DFT results

trigonal Sn3Rb2CsBr9 (space group P-3m1) was studied in rSCAN (remark: doubtful: it includes the strain energy of another functional's geometry), where its energy of mixing ΔE_mix (reference states: CsSnBr3 and RbSnBr3, both in space group Pm-3m) equals -0.392 meV atom⁻¹.